Simulation summary

Calculations on SrCa₄Co₂N₄ (#130) with DFT (r2SCAN) yield a largest spin moment within a sphere of 1.59 μB and a best other order less best altermagnet of -0.1 meV per magnetic atom.